Computed values

hybrid DFT (HSE06) run on CuMo2Al3 in P4/mmm, #123 finished: calculated band gap = 0.00 eV
GAM run on Cs2SiH6 in Fm-3m, #225, uniaxially strained by +2% along [001] finished: calculated band gap = 2.06 eV
PBEsol+DMFT run on Co2FeGe in P4/mmm, #123, -0.8% biaxial strain parallel to (001) finished: calculated band gap = 0.00 eV
DD-r²SCANH run on C4H6N2Se2Ge in Pmmn, #59 finished: calculated band gap = 5.96 eV